Calculated properties

tetragonal La₄Ir₂Ge in I4̄2d, tetragonal
functional: r²SCAN
mean net atomic charge of La from Bader analysis: 1.35 e
mean net atomic charge of Ir from Bader analysis: -1.86 e
mean net atomic charge of Ge from Bader analysis: -1.70 e